gas-phase reaction Ta(NMe2)2 → Ta(NMe2) + NMe2 by CCSD(T)//PBE0-D3(BJ) (remark: not checked against measurements; the program warned about an electronic state) → bond dissociation energy at 298 K (as an enthalpy) 409.8 kJ mol⁻¹
amorphous InGaZnO4 of low density (4.75 g/cm³), O atom (bonded to 2 In, 1 Ga and 1 Zn; 2.67 Å from the defect) at an O vacancy holding one H (charge +1; as H on metal; the missing O was bonded to 2 Ga and 1 Zn; nearest metals Zn at 2.0 Å, Ga at 2.5 Å, Ga at 3.3 Å, In at 3.6 Å and In at 3.7 Å) by r2SCAN meta-GGA (remark: not checked against measurements; a learned potential made the glass; includes a lasting rearrangement of the glass; without the cell's charged background, about 0.2 eV higher per unit of positive charge; with the core hole its sign may differ) → O 1s BE shift (initial state only) vs. mean O BE of the defect-free film 0.79 eV, initial-state O 1s core-level shift (CLS) from the same atom's binding energy in the pristine structure -0.15 eV
one Li atom on free-standing monolayer 1H-MoS2 with O in place of one S of the upper face, where it lands from below by r²SCAN+rVV10 → Bader charge on the Li atom 0.91 e, nearest-neighbor Li–S distance 2.38 Å, nearest-neighbor Li–Mo distance 3.05 Å
methylated amorphous SiO2 as a model for SiOCH, with 2.8 Si–CH3 nm⁻² and 1.4 OH nm⁻², reaction OH* + HCOOH → O2CH* + H2O, 1.45 nm² supercell, gas pressure 10 Pa by transition-state theory on HSE06-D3(BJ)//r²SCAN+rVV10 (remark: r2SCAN+rVV10 missed its lab check on sticking probabilities; one patch of a glass that a learned potential made; the saddle covers only part of the step; the slab may have a lower form) → E_a(from adsorbed state, 250 °C) in the Arrhenius rate law 0.95 eV, log10 k_fwd (k_fwd in s⁻¹, adsorbed reactant) at 250 °C 2.2, lg(k_rev/s⁻¹), T = 250 °C 6.2, log10 of the reactive sticking coefficient at 250 °C -8.0
reaction Co(NO)* → Co* + NO* on Si-terminated CoSi2(111) precovered with 2.7 Co per nm², lateral cell area: 1.12 nm² by r²SCAN+rVV10//rev-vdW-DF2 (remark: this method puts whole depositions too far uphill; may include the slab's own magnetism; the program warned about an electronic state) → reaction energy for separately adsorbed reactants and products -0.04 eV
AbA CbC configuration of the heterobilayer formed by H-WSTe (bottom-up atomic sequence Te/W/S) over WSe2, stacking listed bottom to top, anions in uppercase, layers strained to a common in-plane lattice constant by rev-vdW-DF2 (remark: not checked against measurements) → dipole potential step (upper vacuum relative to lower vacuum) -1275.2 mV, interlayer shear mode (SM) frequency for rigid layers 7.3 1/cm, interlayer breathing mode of rigid layers 23.0 1/cm
gaseous Sc(OMe)3, name: trimethoxoscandium by binary-encounter-Bethe (BEB) theory on Hartree-Fock orbitals with an ωB97M-V threshold (remark: not checked against measurements; Hartree-Fock's electronic state may differ from DFT's) → peak value of the total electron ionisation cross-section Q_ion 16.4 Å², peak position of the electron-impact ionization cross section 85 eV
amorphous In-Ga oxide (In:Ga = 1:1), In atom (bonded to 5 O at 2.05 to 2.22 Å), defect-free, quenched sample 4 by r2SCAN meta-GGA (remark: such values missed their lab check, which had only other elements; a learned potential made the glass) → ¹¹⁵In C_Q 237 MHz, asymmetry parameter of the nuclear quadrupole interaction 0.24
gaseous Zn(OtBu)2⁻, doublet, anion of: bis(tert-butoxo)zinc by ωB97X-D3(BJ) → stockholder (Hirshfeld) charge on Zn 0.15 e, least positive Hirshfeld charge on one tert-butoxo ligand -0.59 e, most positive Hirshfeld charge on one tert-butoxo ligand -0.56 e, integrated spin density on the Zn atom (Hirshfeld partitioning) 0.77, lowest Hirshfeld spin population on one tert-butoxo ligand 0.07, highest Hirshfeld spin population on one tert-butoxo ligand 0.16
a-In–Ga–Zn–O with cation ratio In:Ga:Zn = 2:1:1, Ga atom (bonded to 4 O; 3.59 Å from the defect) at an O vacancy holding two H (charge 0; as two H on metals; the missing O was bonded to 3 In and 1 Zn; nearest metals In at 2.0 Å, In at 2.2 Å, In at 2.3 Å, Zn at 3.1 Å and Ga at 3.6 Å) by HSE06 on r²SCAN geometries (remark: such values missed their lab check; a learned potential made the glass) → ⁷¹Ga quadrupolar coupling constant C_Q -8.8 MHz
germanium-I, substitutional Te (Te(Ge)), 1×10²⁰ cm⁻³ of defects in the +2 charge state, neglecting phonon-carrier scattering by r²SCAN + T-matrix and Boltzmann transport (remark: this method missed its lab check on dopants that give free carriers) → mode-averaged phonon-defect scattering rate at 0.5 THz with only the interatomic force constants (IFCs) perturbed 0.012 ns⁻¹, mode-averaged phonon-defect scattering rate at 1 THz with only the interatomic force constants (IFCs) perturbed 0.22 ns⁻¹, mode-averaged phonon-defect scattering rate at 1.5 THz with only the interatomic force constants (IFCs) perturbed 1.8 ns⁻¹, mode-averaged phonon-defect scattering rate at 2 THz with only the interatomic force constants (IFCs) perturbed 18 ns⁻¹, mode-averaged phonon-defect scattering rate at 3 THz with only the interatomic force constants (IFCs) perturbed 14 ns⁻¹, mode-averaged phonon-defect scattering rate at 4 THz with only the interatomic force constants (IFCs) perturbed 5.2 ns⁻¹
polar orthorhombic zirconia, interstitial Ti (Ti(i)) by DD-RSH-CAM → minimum Ti–O interatomic distance in charge state +4 1.88 Å, minimum Ti–O interatomic distance in charge state +3 1.91 Å, minimum Ti–O interatomic distance in charge state +2 1.94 Å, minimum Ti–O interatomic distance in charge state +1 1.97 Å, minimum Ti–O interatomic distance in charge state 0 2.04 Å